{"formula": "clean (110) surface of molybdenum", "case": "reaction C4H11OSi* + H2 → SiMe3(OMe) + H* at a full inhibitor layer of methoxytrimethylsilane (bound by SiMe3(OMe) → SiC4H11O* + ½ H2; 2.6 per nm²), A = 1.54 nm², P = 10 Pa", "xc": "transition-state theory on r²SCAN+rVV10", "remark": "this method missed its lab check on layers' densities and losses; a barrierless path may exist; a higher saddle may lie on the way; a lower path may exist; the adsorbed molecule has a nearly broken bond; the saddle covers only part of the step", "log10 of the net turnover frequency in s⁻¹ at 150 °C, neglecting competing reactions": -7.5, "log10 of the net turnover frequency in s⁻¹ at 250 °C, neglecting competing reactions": -3.4, "log10 of the net turnover frequency in s⁻¹ at 350 °C, neglecting competing reactions": -0.7, "log10 of the net turnover frequency in s⁻¹ at 450 °C, neglecting competing reactions": 1.2}
{"formula": "cubic zinc-blende GaN with 16.7% of the cations substituted by Sc", "case": "zero external stress, random alloy modelled by one Ga40Sc8N48 SQS", "xc": "r²SCAN+rVV10", "remark": "not checked against measurements", "ΔE relative to wurtzite [meV per formula unit]": 27.8}
{"formula": "tau-Co23B6", "xc": "optB88-vdW//rev-vdW-DF2", "remark": "not checked against measurements; a lower electronic state may exist", "E_form [eV/atom]": -0.1}
{"formula": "Ta2Co", "sg": "I4/mcm, tetragonal", "case": "geometry optimized at the r²SCAN level", "xc": "LAK", "resistivity–mean free path product for transport along a, constant-λ approximation [×10⁻¹⁶ Ω m²]": 11.9, "ρλ along the c axis at constant λ [×10⁻¹⁶ Ω m²]": 12.6, "resistivity-mean free path product ρλ in the constant-λ approximation (from the orientationally averaged conductivity) [×10⁻¹⁶ Ω m²]": 12.1}
{"formula": "gas-phase dissociation HfCl3(OMe)⁺ → HfCl2(OMe) + Cl⁺", "xc": "ωB97M-V//ωB97X-D3(BJ)", "remark": "not checked against measurements", "E_diss at 0 K [eV]": 7.68}
{"formula": "t-phase HfO2 (space group P42/nmc)", "case": "in-plane cell vectors of the polar phase's (001) plane scaled by +1% biaxial strain, own orientation of lowest energy", "xc": "PBEsol", "remark": "not checked against measurements", "average ion-clamped dielectric constant ε_∞": 5.14}
{"formula": "Y5Ge3C", "sg": "P63/mcm, hexagonal", "case": "geometry optimized at the r²SCAN level", "xc": "r2SCAN", "ballistic conductance per unit area across the (0001) plane [×10¹⁵ S/m²]": 0.381, "ballistic conductance per unit area across the (10-10) plane [×10¹⁵ S/m²]": 0.136, "ballistic conductance per unit area across the (11-20) plane [×10¹⁵ S/m²]": 0.135, "ballistic conductance per unit area across the (10-11) plane [×10¹⁵ S/m²]": 0.305}
{"formula": "low-density a-InGaZnO4 (ρ = 5.24 g/cm³)", "case": "Zn atom (neighbours O at 1.86, 1.94, 2.14 and 2.17 Å; H at 1.76 Å; nearest metal Zn at 2.87 Å; 1.76 Å from the defect) at interstitial H (charge 0; as H on metal; nearest metals Zn at 1.8 Å, Ga at 3.1 Å, Zn at 3.2 Å, In at 3.2 Å and In at 3.3 Å)", "xc": "LAK on r²SCAN geometries", "remark": "a learned potential made the glass; this form is never the stable one in HSE06", "s-orbital spin population in the atom's PAW sphere [electrons]": -0.021, "p component of the local spin magnetization in the PAW sphere [electrons]": 0.008, "d contribution to the atomic spin moment inside the PAW sphere [electrons]": 0.088}
{"formula": "cyclo[C(CH(CH3)2)CH(O)CHC(CH2)CHCH](ads) on Ru(0001)", "xc": "r²SCAN+rVV10//rev-vdW-DF2", "remark": "the same calculation in rev-vdW-DF2 missed its lab check", "energy of formation from CH4(g), H2O(g) and H2(g) [eV]": 7.49}
{"formula": "Ta4N5", "sg": "I4/m", "xc": "RPBE on r²SCAN geometries", "E_form [eV/atom]": -0.9}
{"formula": "SiH3CH3* on Si-terminated HfSi(210) (cell axes b < c < a)", "xc": "rev-vdW-DF2", "remark": "this method missed its lab check on binding energies", "Gibbs adsorption energy within the harmonic approximation at 200 °C and 10 Pa [eV]": -0.04, "Gibbs adsorption energy within the harmonic approximation at 300 °C and 10 Pa [eV]": 0.22, "Gibbs adsorption energy within the harmonic approximation at 400 °C and 10 Pa [eV]": 0.46}
{"formula": "gas-phase reaction Ir(acac)(cod) + NH3 → Ir(NH2)(cod) + Hacac", "case": "acac: acetylacetonato, cod: 1,5-cyclooctadiene", "xc": "r²SCAN-D4//PBE0-D3(BJ)", "remark": "not checked against measurements; a species has a lower, rearranged form", "enthalpy of reaction at 298 K [kJ/mol]": 177.8}
{"formula": "orthorhombic antipolar ZrO2 (space group No. 61, Pbca) containing yttrium on 6.25% and tantalum on 6.25% of its cation sites", "case": "coherent with the (001) plane of the polar phase at +2% biaxial strain, in its own most stable orientation, one SQS supercell (Zr28Y2Ta2O64)", "xc": "r²SCAN+rVV10", "ECN of O": 3.4, "average bond length of O [angstrom]": 2.156}
{"formula": "reaction cyclo[C(CH2CH3)CH2CH2CH2CH]* → cyclo[C(CH2CH3)CH2CH2CHCH]* + H* on Ni/Si-terminated NiSi(010) (axes b < a < c)", "xc": "RPBE//rev-vdW-DF2", "remark": "not checked against measurements", "reaction energy relative to isolated adsorbed species, without coadsorbate interactions [eV]": 0.40}
{"formula": "wet-etch step in which aqueous H2F3⁻ breaks the Ge-Si bond of the SiGe cluster model GeH2(SiH3)-SiH3", "case": "3 additional explicit water molecules, 1 M etchant, direct pathway without adduct formation", "xc": "ωB97M-V/SMD//B3LYP-D4", "remark": "this method missed its lab check; ωB97M-V's barriers for Ge and SiGe are far above those from measured etch rates", "contribution of the gas-phase electronic energy to Δ‡G at T = 25 °C [kJ/mol]": 84.6, "solvation part of ΔG_act (continuum model, T = 25 °C) [kJ/mol]": 34.2, "ZPE correction to the activation free energy at 25 °C [kJ/mol]": -3.7, "thermal correction to ΔH‡ at 25 °C (ZPE not included) [kJ/mol]": 0.9, "contribution of the entropy of activation to ΔG‡ at 25 °C (−TΔS‡) [kJ/mol]": 52.7}
{"formula": "[Fe(CH3N5)2(OH)2(H2O)2]+ in water", "case": "octahedral, sextet, ligand bound by 2 ring N, protonated at ring N ×2; ligand, in any protonation state: 5-aminotetrazolate", "xc": "ωB97M-V/SMD//B3LYP-D4 with 12 explicit outer waters", "total IAO charge on the outer water molecules [e]": 0.17}
{"formula": "the aqueous cleavage of the Zr-O bond of ZrF3-OZr(OH)3 (a cluster model of ZrO2) by F⁻", "case": "3 further explicit waters, etchant at 1 mol/L, a path on which the metal first binds the new group", "xc": "r²SCAN-D4/SMD//B3LYP-D4", "remark": "this method missed its lab check; includes the metal's uptake of water; the metal may hold too few waters; forms with a further bridge, which can be much lower, were left out", "ΔG(separated reactants → reactant complex) at 25 °C [kJ/mol]": -79.4, "ΔG of TS1 for Zr-F bond formation at 25 °C with respect to the separate reactants [kJ/mol]": -57.6, "Gibbs free energy change from the separated reactants to the bond-intact intermediate bearing a new non-water ligand on the metal center at 25 °C [kJ/mol]": -136.6, "Gibbs free energy of TS2 (Zr–O bond cleavage) relative to the separated reactants at 25 °C [kJ/mol]": -72.5, "relative free energy of the product complex (PC) at 25 °C, with the sum of the isolated reactants set to zero [kJ/mol]": -97.4}
{"formula": "pristine tungsten (110) substrate", "case": "Si atom (bonded to 2 N and 2 C) of intact adsorbed SiMe2(NMe2)2, at a coverage of 0.88/nm²", "xc": "r²SCAN+rVV10", "remark": "at best metastable, as a reacted form is lower", "shortest Si–N bond length [angstrom]": 1.80, "length of the longest silicon–nitrogen bond [angstrom]": 1.81, "shortest Si–C bond length [angstrom]": 1.86, "length of the longest silicon–carbon bond [angstrom]": 1.88, "vertical distance above the highest heavy atom of the adsorbate-free surface [angstrom]": 3.2}
{"formula": "gas-phase ion-pair formation e⁻ + EtC≡CEt → CH3CH2CCCH2⁺ + CH3⁻ + e⁻", "case": "parent molecule: 3-hexyne", "xc": "CCSD(T)//ωB97X-D3(BJ)", "remark": "not checked against measurements", "thermodynamic threshold energy at 0 K [eV]": 11.03}
{"formula": "surface reaction CH3CCCCH3_ads → CH3CCCCH2_ads + H_ads on CoSi2(110), Co/Si termination", "xc": "harmonic transition-state theory on optB88-vdW//rev-vdW-DF2", "remark": "the same calculation in rev-vdW-DF2 missed its lab check on barriers", "log10 k_fwd (s⁻¹) at 200 °C": 6.2, "log10 k_fwd (s⁻¹) at 300 °C": 7.2, "log10 k_fwd (s⁻¹) at 400 °C": 7.9, "common logarithm of the rate constant of the back reaction in s⁻¹ per site, at 300 °C and unit coverages": 8.0}
{"formula": "gaseous CdI2⁺", "case": "doublet, cation of: cadmium diiodide", "xc": "ωB97X-D3(BJ)", "shortest centre–ligand Cd–I bond distance [angstrom]": 2.514, "longest Cd(center)–I(ligand) distance [angstrom]": 2.719, "I-Cd-I bond angle [°]": 180}
{"formula": "NbReSi", "sg": "Ima2", "case": "r2SCAN structure, axes c < a < b", "xc": "r2SCAN", "ballistic conductance per unit area across the (111) plane [×10¹⁵ S/m²]": 0.204}
{"formula": "Ti5Si3", "sg": "P63/mcm, hexagonal", "case": "dissolved Na, chemical potentials bounded by the elemental phases or spontaneous vacancy formation, competing compounds not considered", "xc": "PBEsol on r²SCAN geometries", "remark": "not checked against measurements", "equilibrium interstitial diffusion activation energy Q in the Ti-rich limit, measured from its lowest-energy site [eV]": 1.30, "equilibrium interstitial diffusion activation energy Q in the Si-rich limit, measured from its lowest-energy site [eV]": 2.65}
{"formula": "YAG (Y3Al5O12)", "sg": "Ia-3d, cubic", "case": "arsenic substitutional on oxygen (As_{O})", "xc": "r²SCAN with HSE06 band edges", "remark": "this method missed its lab check on levels", "E_ZPL (hole capture, initial charge -1) [eV]": 4.04, "reorganization energy for hole capture by the q = -1 defect [eV]": 1.01, "average phonon energy for hole capture in charge state -1 [meV]": 65, "lower-bound estimate of the Huang–Rhys parameter S for hole trapping in charge state -1": 15.7, "classical barrier ΔE_b for non-radiative hole capture in the -1 charge state [eV]": 2.25, "emission linewidth at room temperature for hole capture by the -1 charge state [eV]": 0.65}